Computed values

Q: What does r2SCAN+rVV10 give for AlEt3 adsorbed on hydroxylated bixbyite In2O3(111), with 3.4 bridging OH per nm² (coverage 0.56 per nm², reacted: split into AlC4H10 (on O) and C2H5 (on O), 1 Al-C bond opened) (remark: not checked against measurements; electrons probably enter the slab's conduction band, so it's sensitive to the cell and method; counts from the monomer, though the vapour can be largely dimers; other products may be lower)?
A: The reactive adsorption energy E_ads vs. gas-phase adsorbate (more negative = stronger binding) is -3.07 eV.

Task: estimate the r2SCAN+rVV10 result for ZnEt2 adsorbed on GaN(0001), with H on three in four of the top Ga atoms (coverage 0.95 per nm², reacted: split into ZnC2H5 (on H) and C2H5 (on Ga), 1 Zn-C bond opened) (remark: not checked against measurements; the slab has an unscreened polarization field; other products may be lower).
Answer: reactive adsorption energy E_ads vs. gas-phase adsorbate (more negative = stronger binding) -2.28 eV

Task: estimate the r2SCAN+rVV10 result for MoCl₅ adsorbate on a bare β-Si₃N₄(0001) slab (coverage 0.67 per nm², reacted: split into MoCl3 (on N and Si) and 2 × Cl (on Si), 2 Mo-Cl bonds opened) (remark: not checked against measurements; the surface is metastable, as it has a lower form; other products may be lower).
Answer: reactive adsorption energy E_ads vs. gas-phase adsorbate (more negative = stronger binding) -7.60 eV

Task: estimate the ωB97M-V//r2SCAN+rVV10 result for ZrCl₄ on fluorinated wurtzite ZnO(0001) (5.6 bridging F/nm²) (coverage 0.92 per nm², reacted: split into ZrFCl3 (with F from the surface, on F and Zn) and Cl (on Zn), 1 Zr-Cl bond opened) (remark: not checked against measurements; the slab has an unscreened polarization field; other products may be lower).
Answer: reactive adsorption energy E_ads vs. gas-phase adsorbate (more negative = stronger binding) -3.13 eV

Task: estimate the rev-vdW-DF2//r2SCAN+rVV10 result for F2 adsorbed on fluorinated anatase TiO2(101), with 5.2 terminal F and 5.2 bridging F per nm² (coverage 0.86 per nm², reacted: split into 2 × F (on Ti), 1 F-F bond opened) (remark: not checked against measurements; other products may be lower).
Answer: reactive adsorption energy E_ads vs. gas-phase adsorbate (more negative = stronger binding) -0.15 eV

Task: estimate the r2SCAN+rVV10 result for the SiHCl₃ adsorption complex on clean Pt(111) (coverage 0.94 per nm², reacted: split into SiCl3 (on Pt) and H (on Pt), 1 Si-H bond opened) (remark: this method missed its lab check; other products may be lower).
Answer: reactive adsorption energy E_ads vs. gas-phase adsorbate (more negative = stronger binding) -2.43 eV

Task: estimate the ωB97M-V//r2SCAN+rVV10 result for CF₃/m-ZrO₂(1̄11) (clean surface) (coverage 0.75 per nm², reacted: split into CF (on O) and 2 × F (on Zr), 2 C-F bonds opened) (remark: not checked against measurements; other products may be lower).
Answer: reactive adsorption energy E_ads vs. gas-phase adsorbate (more negative = stronger binding) -3.10 eV

Q: What does rev-vdW-DF2 give for EtOH adsorbed on bare IrO2(110) (coverage 0.83 per nm², reacted: split into C2H5O (on Ir) and H (on O), 1 O-H bond opened) (remark: the same calculation in r2SCAN+rVV10 missed its lab check; the thin slab distorts; other products may be lower)?
A: The reactive adsorption energy E_ads vs. gas-phase adsorbate (more negative = stronger binding) is -2.64 eV.

Task: estimate the r2SCAN+rVV10 result for OH on the clean W-terminated WC(0001) surface (coverage 1.14 per nm², reacted: split into O (on W) and H (on W), 1 O-H bond opened) (remark: this method missed its lab check; other products may be lower).
Answer: reactive adsorption energy E_ads vs. gas-phase adsorbate (more negative = stronger binding) -5.88 eV

Task: estimate the RPBE-D3//r2SCAN+rVV10 result for MoCl₅-adsorbed hydroxylated m-HfO₂ (001) surface, 7.6 bridging OH groups/nm² (coverage 0.95 per nm², reacted: split into MoCl4 (on Hf and O) and Cl (on Hf), 1 Mo-Cl bond opened) (remark: not checked against measurements; other products may be lower).
Answer: reactive adsorption energy E_ads vs. gas-phase adsorbate (more negative = stronger binding) -1.72 eV

Q: What does r2SCAN+rVV10 give for Ti(OiPr)4 adsorbed on Ge(100)-(2×1), with one OH and one H on each dimer, and every OH on the same side of the row (coverage 0.39 per nm², reacted: TiC12H29O5 (with OH from the surface, on Ge)) (remark: not checked against measurements; other products may be lower)?
A: The reactive adsorption energy E_ads vs. gas-phase adsorbate (more negative = stronger binding) is -1.29 eV.

Q: What does ωB97M-V//r2SCAN+rVV10 give for adsorbed SiH₂I₂ on clean AlN(101̄0) (coverage 1.08 per nm², reacted: split into SiH2I (on Al and N) and I (on Al), 1 I-Si bond opened) (remark: not checked against measurements; other products may be lower)?
A: The reactive adsorption energy E_ads vs. gas-phase adsorbate (more negative = stronger binding) is -4.08 eV.

Q: What does vdW-DF2 give for SiH₂I₂ on the clean Ti-terminated TiN(111) surface (coverage 1.08 per nm², reacted: split into SiH (on Ti), H (on Ti) and 2 × I (on Ti), 1 Si-H and 2 I-Si bonds opened) (remark: the same calculation in r2SCAN+rVV10 missed its lab check)?
A: The reactive adsorption energy E_ads vs. gas-phase adsorbate (more negative = stronger binding) is -7.13 eV.

Task: estimate the rev-vdW-DF2//r2SCAN+rVV10 result for SF₆ on bare, buckled-dimer Si₀.₅Ge₀.₅(100) with p(2×2) periodicity (coverage 0.82 per nm², reacted: split into SF3 (on Ge), F (on Ge) and 2 × F (on Si), 3 S-F bonds opened) (remark: the same calculation in r2SCAN+rVV10 missed its lab check; one random arrangement of the alloy; other products may be lower).
Answer: reactive adsorption energy E_ads vs. gas-phase adsorbate (more negative = stronger binding) -7.21 eV

Q: What does rev-vdW-DF2//r2SCAN+rVV10 give for CF₃ on amorphous Al₂O₃ with 7.2 OH/nm² (coverage 0.90 per nm², reacted: split into COF2 (with O from the surface, unbound) and F (on Al), 1 C-F bond opened) (remark: not checked against measurements; electrons probably enter the slab's conduction band, so it's sensitive to the cell and method; one small patch, and a learned potential made the glass; the surface is metastable, as it has a lower form; other products may be lower)?
A: The reactive adsorption energy E_ads vs. gas-phase adsorbate (more negative = stronger binding) is -0.68 eV.

Task: estimate the HSE06-D3//r2SCAN+rVV10 result for HBr adsorbed on α-cristobalite SiO2(101) with 4.9 NH2 per nm² (coverage 0.61 per nm², reacted: split into Br (unbound) and H (on N), 1 Br-H bond opened) (remark: not checked against measurements; the surface is metastable, as it has a lower form; other products may be lower).
Answer: reactive adsorption energy E_ads vs. gas-phase adsorbate (more negative = stronger binding) -1.01 eV

Task: estimate the rev-vdW-DF2//r2SCAN+rVV10 result for Zr(NMe2)4 adsorbed on fluorinated rutile SnO2(110), with 4.7 terminal F and 4.7 bridging F per nm² (coverage 0.78 per nm², reacted: its Zr on 2 F, rearranged, and in the adsorbate 1 N-N bond formed) (remark: not checked against measurements; electrons probably enter the slab's conduction band, so it's sensitive to the cell and method; depends on the slab's thickness; other products may be lower).
Answer: reactive adsorption energy E_ads vs. gas-phase adsorbate (more negative = stronger binding) -4.01 eV

Task: estimate the vdW-DF2 result for (Me3Si)2NH on the clean Ti(0001) surface (coverage 0.84 per nm², reacted: split into Si2C6H12N (on Ti) and 7 × H (on Ti), 6 C-H and 1 N-H bonds opened) (remark: the same calculation in r2SCAN+rVV10 missed its lab check; other products may be lower).
Answer: reactive adsorption energy E_ads vs. gas-phase adsorbate (more negative = stronger binding) -5.58 eV